Calculated properties

At the B1WC level, monoclinic OsHBr<sub>6</sub> (space group C2/m) (at a pressure of 2 GPa) shows a largest atomic spin magnetic moment of 1.794 μ_B.
According to HISS+SOC, K2ThSnS4 (space group P2/m) (on the lattice of Rb2ThSnS4) has a calculated direct gap E<sub>g</sub>,dir of 2.485 eV.
According to DFT-HSE06, tetragonal YRu<sub>2</sub>Ge<sub>2</sub> (space group I4/mmm) has a density of states N(E) averaged over approximately E<sub>F</sub> ± 0.2 eV of 0.346 states/eV per atom.
According to DFT-PBEsol, NbPdAl (space group I4mm) has a bulk modulus K of 181 GPa.
According to DFT-PBEsol, hexagonal ZrNbAlC (space group P6<sub>3</sub>mc) (remark: without LO-TO splitting) has a highest phonon wavenumber at q = 0 (without LO–TO splitting) of 618 1/cm.
At the DFT-PBEsol level, cubic Sr<sub>3</sub>MgGe<sub>2</sub> (space group Pn-3m) (remark: doubtful: the cell and its end members may not have kept one structure) shows an excess enthalpy over a mechanical mixture of Fm-3m Mg<sub>2</sub>Ge and Fm-3m Sr<sub>2</sub>Ge of 83.41 meV atom⁻¹.
At the DFT-r2SCAN level, rhombohedral Sn<sub>3</sub>Si<sub>4</sub>C<sub>3</sub> (space group R3m) (biaxially strained by +3% in the (0001) plane) (remark: doubtful) shows a density of states N(E) averaged over approximately E<sub>F</sub> ± 0.2 eV of 0.093 states/eV per atom and a strain energy of 17.75 meV atom⁻¹.
At the SCAN0 level, tetragonal Al2 Ga1 In1 P4 (space group #111) shows a calculated band gap of 3.14 eV.
At the PET-OMat-S (machine-learned potential) level, Fe3Ag3O4 (space group R-3m) (on the lattice of Ag3Au3O4) (remark: without LO-TO splitting) shows a highest phonon wavenumber at q = 0 (without LO–TO splitting) of 532 1/cm.
At the MACE-MPA-0 (machine-learned potential) level, rhombohedral Ni<sub>2</sub>PdPt<sub>3</sub>Sb<sub>6</sub> (space group R-3) shows a transverse acoustic velocity v<sub>T</sub> in polycrystalline form of 1.891 km s⁻¹ and a θ<sub>D</sub> from elastic constants of 232.6 K.
According to DFT-PBEsol, trigonal Mg<sub>2</sub>Pd<sub>3</sub>Ga (space group P-3m1) has a c-axis resistivity–mean free path product of 9.250 10⁻¹⁶ Ω m².
At the DFT-r2SCAN level, cubic KBaHgBi (space group F-43m) shows an electron effective mass m* of 0.20 mₑ.